Cl8 Na6 Sn1 in Fm-3m, No. 225 was studied in r2SCAN+rVV10, where its phonon contribution to the Helmholtz free energy (T = 50 K) equals 25 meV per atom, its phonon contribution to the Helmholtz free energy (T = 100 K) equals 21 meV per atom, its phonon contribution to the Helmholtz free energy (T = 200 K) equals -1 meV per atom, its phonon contribution to the Helmholtz free energy (T = 298 K) equals -35 meV per atom, its phonon contribution to the Helmholtz free energy (T = 600 K) equals -180 meV per atom and its phonon contribution to the Helmholtz free energy (T = 1000 K) equals -434 meV per atom.
TaW3 in Cmcm was studied in r²SCAN, where its phonon contribution to the Helmholtz free energy (T = 50 K) equals 30 meV per atom, its phonon contribution to the Helmholtz free energy (T = 100 K) equals 27 meV per atom, its phonon contribution to the Helmholtz free energy (T = 200 K) equals 9 meV per atom, its phonon contribution to the Helmholtz free energy (T = 298 K) equals -19 meV per atom, its phonon contribution to the Helmholtz free energy (T = 600 K) equals -150 meV per atom and its phonon contribution to the Helmholtz free energy (T = 1000 K) equals -384 meV per atom.
Ba3 In2 P4 in C2/c, No. 15 was studied in r2SCAN+rVV10, where its phonon contribution to the Helmholtz free energy (T = 50 K) equals 28 meV per atom, its phonon contribution to the Helmholtz free energy (T = 100 K) equals 22 meV per atom, its phonon contribution to the Helmholtz free energy (T = 200 K) equals -1 meV per atom, its phonon contribution to the Helmholtz free energy (T = 298 K) equals -35 meV per atom, its phonon contribution to the Helmholtz free energy (T = 600 K) equals -183 meV per atom and its phonon contribution to the Helmholtz free energy (T = 1000 K) equals -438 meV per atom.
Ca2MnInO5 in P21 was studied in r2SCAN+U, where its phonon contribution to the Helmholtz free energy (T = 50 K) equals 58 meV per atom, its phonon contribution to the Helmholtz free energy (T = 100 K) equals 57 meV per atom, its phonon contribution to the Helmholtz free energy (T = 200 K) equals 47 meV per atom, its phonon contribution to the Helmholtz free energy (T = 298 K) equals 29 meV per atom, its phonon contribution to the Helmholtz free energy (T = 600 K) equals -63 meV per atom and its phonon contribution to the Helmholtz free energy (T = 1000 K) equals -242 meV per atom.
Within r²SCAN, Ba2 O6 Rh1 Ta1 in P6_3/mmc, No. 194 is found to have a phonon contribution to the Helmholtz free energy (T = 50 K) of 59 meV per atom, a phonon contribution to the Helmholtz free energy (T = 100 K) of 57 meV per atom, a phonon contribution to the Helmholtz free energy (T = 200 K) of 45 meV per atom, a phonon contribution to the Helmholtz free energy (T = 298 K) of 25 meV per atom, a phonon contribution to the Helmholtz free energy (T = 600 K) of -73 meV per atom and a phonon contribution to the Helmholtz free energy (T = 1000 K) of -260 meV per atom.
Within r²SCAN, Au1 S6 Y3 in P-1, No. 2 is found to have a phonon contribution to the Helmholtz free energy (T = 50 K) of 36 meV per atom, a phonon contribution to the Helmholtz free energy (T = 100 K) of 33 meV per atom, a phonon contribution to the Helmholtz free energy (T = 200 K) of 16 meV per atom, a phonon contribution to the Helmholtz free energy (T = 298 K) of -11 meV per atom, a phonon contribution to the Helmholtz free energy (T = 600 K) of -137 meV per atom and a phonon contribution to the Helmholtz free energy (T = 1000 K) of -362 meV per atom.
Within r²SCAN, Ba4 Ir3 O10 in Cmce, No. 64 is found to have a phonon contribution to the Helmholtz free energy (T = 50 K) of 53 meV per atom, a phonon contribution to the Helmholtz free energy (T = 100 K) of 50 meV per atom, a phonon contribution to the Helmholtz free energy (T = 200 K) of 35 meV per atom, a phonon contribution to the Helmholtz free energy (T = 298 K) of 13 meV per atom, a phonon contribution to the Helmholtz free energy (T = 600 K) of -96 meV per atom and a phonon contribution to the Helmholtz free energy (T = 1000 K) of -296 meV per atom.
KSbCl6 in C2/c was studied in r2SCAN+rVV10, where its phonon contribution to the Helmholtz free energy (T = 50 K) equals 29 meV per atom, its phonon contribution to the Helmholtz free energy (T = 100 K) equals 24 meV per atom, its phonon contribution to the Helmholtz free energy (T = 200 K) equals 0.0 meV per atom, its phonon contribution to the Helmholtz free energy (T = 298 K) equals -33 meV per atom, its phonon contribution to the Helmholtz free energy (T = 600 K) equals -180 meV per atom and its phonon contribution to the Helmholtz free energy (T = 1000 K) equals -433 meV per atom.
Within r²SCAN, P3 Sn4 in R-3m, No. 166 is found to have a phonon contribution to the Helmholtz free energy (T = 50 K) of 26 meV per atom, a phonon contribution to the Helmholtz free energy (T = 100 K) of 21 meV per atom, a phonon contribution to the Helmholtz free energy (T = 200 K) of -1 meV per atom, a phonon contribution to the Helmholtz free energy (T = 298 K) of -35 meV per atom, a phonon contribution to the Helmholtz free energy (T = 600 K) of -182 meV per atom and a phonon contribution to the Helmholtz free energy (T = 1000 K) of -437 meV per atom.
pyrite-type CdSe2 in Pa-3, No. 205 was studied in r2SCAN+rVV10, where its phonon contribution to the Helmholtz free energy (T = 50 K) equals 22 meV per atom, its phonon contribution to the Helmholtz free energy (T = 100 K) equals 15 meV per atom, its phonon contribution to the Helmholtz free energy (T = 200 K) equals -11 meV per atom, its phonon contribution to the Helmholtz free energy (T = 298 K) equals -50 meV per atom, its phonon contribution to the Helmholtz free energy (T = 600 K) equals -210 meV per atom and its phonon contribution to the Helmholtz free energy (T = 1000 K) equals -483 meV per atom.
zinc-blende Ge0.5Si0.5 in F-43m, No. 216 was studied in r²SCAN, where its phonon contribution to the Helmholtz free energy (T = 50 K) equals 49 meV per atom, its phonon contribution to the Helmholtz free energy (T = 100 K) equals 47 meV per atom, its phonon contribution to the Helmholtz free energy (T = 200 K) equals 35 meV per atom, its phonon contribution to the Helmholtz free energy (T = 298 K) equals 13 meV per atom, its phonon contribution to the Helmholtz free energy (T = 600 K) equals -91 meV per atom and its phonon contribution to the Helmholtz free energy (T = 1000 K) equals -287 meV per atom.
Within r2SCAN+rVV10, Cl3 Y1 in C2/m, No. 12 is found to have a phonon contribution to the Helmholtz free energy (T = 50 K) of 29 meV per atom, a phonon contribution to the Helmholtz free energy (T = 100 K) of 23 meV per atom, a phonon contribution to the Helmholtz free energy (T = 200 K) of 0.0 meV per atom, a phonon contribution to the Helmholtz free energy (T = 298 K) of -33 meV per atom, a phonon contribution to the Helmholtz free energy (T = 600 K) of -180 meV per atom and a phonon contribution to the Helmholtz free energy (T = 1000 K) of -433 meV per atom.
Within r²SCAN, Ag6 Cl1 F3 Mo2 O7 in P3m1, No. 156 is found to have a phonon contribution to the Helmholtz free energy (T = 50 K) of 46 meV per atom, a phonon contribution to the Helmholtz free energy (T = 100 K) of 41 meV per atom, a phonon contribution to the Helmholtz free energy (T = 200 K) of 20 meV per atom, a phonon contribution to the Helmholtz free energy (T = 298 K) of -9 meV per atom, a phonon contribution to the Helmholtz free energy (T = 600 K) of -139 meV per atom and a phonon contribution to the Helmholtz free energy (T = 1000 K) of -368 meV per atom.
N4 Sr4 Zr1 in P-1, No. 2 was studied in r²SCAN, where its phonon contribution to the Helmholtz free energy (T = 50 K) equals 46 meV per atom, its phonon contribution to the Helmholtz free energy (T = 100 K) equals 43 meV per atom, its phonon contribution to the Helmholtz free energy (T = 200 K) equals 29 meV per atom, its phonon contribution to the Helmholtz free energy (T = 298 K) equals 5 meV per atom, its phonon contribution to the Helmholtz free energy (T = 600 K) equals -109 meV per atom and its phonon contribution to the Helmholtz free energy (T = 1000 K) equals -316 meV per atom.
Lu(CH3ON)2(HCO2)3 in C2, No. 5 was studied in r²SCAN, where its phonon contribution to the Helmholtz free energy (T = 50 K) equals 185 meV per atom, its phonon contribution to the Helmholtz free energy (T = 100 K) equals 183 meV per atom, its phonon contribution to the Helmholtz free energy (T = 200 K) equals 175 meV per atom, its phonon contribution to the Helmholtz free energy (T = 298 K) equals 162 meV per atom, its phonon contribution to the Helmholtz free energy (T = 600 K) equals 100 meV per atom and its phonon contribution to the Helmholtz free energy (T = 1000 K) equals -23 meV per atom.
Ba1 Ir1 La2 O8 in P2/m, No. 10 was studied in r²SCAN, where its phonon contribution to the Helmholtz free energy (T = 50 K) equals 57 meV per atom, its phonon contribution to the Helmholtz free energy (T = 100 K) equals 55 meV per atom, its phonon contribution to the Helmholtz free energy (T = 200 K) equals 43 meV per atom, its phonon contribution to the Helmholtz free energy (T = 298 K) equals 23 meV per atom, its phonon contribution to the Helmholtz free energy (T = 600 K) equals -78 meV per atom and its phonon contribution to the Helmholtz free energy (T = 1000 K) equals -267 meV per atom.
Within r2SCAN+rVV10, As2 C4 F18 N2 Zn1 in P2_1/c, No. 14 is found to have a phonon contribution to the Helmholtz free energy (T = 50 K) of 83 meV per atom, a phonon contribution to the Helmholtz free energy (T = 100 K) of 79 meV per atom, a phonon contribution to the Helmholtz free energy (T = 200 K) of 66 meV per atom, a phonon contribution to the Helmholtz free energy (T = 298 K) of 46 meV per atom, a phonon contribution to the Helmholtz free energy (T = 600 K) of -50 meV per atom and a phonon contribution to the Helmholtz free energy (T = 1000 K) of -229 meV per atom.
Within r2SCAN+rVV10, HfSeS in P3m1 is found to have a phonon contribution to the Helmholtz free energy (T = 50 K) of 32 meV per atom, a phonon contribution to the Helmholtz free energy (T = 100 K) of 28 meV per atom, a phonon contribution to the Helmholtz free energy (T = 200 K) of 9 meV per atom, a phonon contribution to the Helmholtz free energy (T = 298 K) of -21 meV per atom, a phonon contribution to the Helmholtz free energy (T = 600 K) of -156 meV per atom and a phonon contribution to the Helmholtz free energy (T = 1000 K) of -393 meV per atom.
B4 U1 W1 in Cmmm, No. 65 was studied in r²SCAN, where its phonon contribution to the Helmholtz free energy (T = 50 K) equals 83 meV per atom, its phonon contribution to the Helmholtz free energy (T = 100 K) equals 82 meV per atom, its phonon contribution to the Helmholtz free energy (T = 200 K) equals 75 meV per atom, its phonon contribution to the Helmholtz free energy (T = 298 K) equals 61 meV per atom, its phonon contribution to the Helmholtz free energy (T = 600 K) equals -12 meV per atom and its phonon contribution to the Helmholtz free energy (T = 1000 K) equals -162 meV per atom.
N7 Sc1 Si4 Sr1 in P6_3mc, No. 186 was studied in r²SCAN, where its phonon contribution to the Helmholtz free energy (T = 50 K) equals 97 meV per atom, its phonon contribution to the Helmholtz free energy (T = 100 K) equals 96 meV per atom, its phonon contribution to the Helmholtz free energy (T = 200 K) equals 91 meV per atom, its phonon contribution to the Helmholtz free energy (T = 298 K) equals 81 meV per atom, its phonon contribution to the Helmholtz free energy (T = 600 K) equals 19 meV per atom and its phonon contribution to the Helmholtz free energy (T = 1000 K) equals -114 meV per atom.
Within r²SCAN, BaW2TeO9 in P21 is found to have a phonon contribution to the Helmholtz free energy (T = 50 K) of 68 meV per atom, a phonon contribution to the Helmholtz free energy (T = 100 K) of 65 meV per atom, a phonon contribution to the Helmholtz free energy (T = 200 K) of 53 meV per atom, a phonon contribution to the Helmholtz free energy (T = 298 K) of 33 meV per atom, a phonon contribution to the Helmholtz free energy (T = 600 K) of -63 meV per atom and a phonon contribution to the Helmholtz free energy (T = 1000 K) of -245 meV per atom.
Ba2 Fe2 O6 Sr1 in I4/mmm, No. 139 was studied in r2SCAN+U, where its phonon contribution to the Helmholtz free energy (T = 50 K) equals 51 meV per atom, its phonon contribution to the Helmholtz free energy (T = 100 K) equals 49 meV per atom, its phonon contribution to the Helmholtz free energy (T = 200 K) equals 37 meV per atom, its phonon contribution to the Helmholtz free energy (T = 298 K) equals 16 meV per atom, its phonon contribution to the Helmholtz free energy (T = 600 K) equals -86 meV per atom and its phonon contribution to the Helmholtz free energy (T = 1000 K) equals -280 meV per atom.
Within r2SCAN+rVV10, Ag2 Ba1 Ge1 Se1 Te3 in P1, No. 1 is found to have a phonon contribution to the Helmholtz free energy (T = 50 K) of 16 meV per atom, a phonon contribution to the Helmholtz free energy (T = 100 K) of 7 meV per atom, a phonon contribution to the Helmholtz free energy (T = 200 K) of -27 meV per atom, a phonon contribution to the Helmholtz free energy (T = 298 K) of -72 meV per atom, a phonon contribution to the Helmholtz free energy (T = 600 K) of -255 meV per atom and a phonon contribution to the Helmholtz free energy (T = 1000 K) of -558 meV per atom.
Within r2SCAN+rVV10, ordered Mg0.25Cd0.25Zn0.5Se in I-42m, No. 121 is found to have a phonon contribution to the Helmholtz free energy (T = 50 K) of 28 meV per atom, a phonon contribution to the Helmholtz free energy (T = 100 K) of 23 meV per atom, a phonon contribution to the Helmholtz free energy (T = 200 K) of 1 meV per atom, a phonon contribution to the Helmholtz free energy (T = 298 K) of -32 meV per atom, a phonon contribution to the Helmholtz free energy (T = 600 K) of -176 meV per atom and a phonon contribution to the Helmholtz free energy (T = 1000 K) of -427 meV per atom.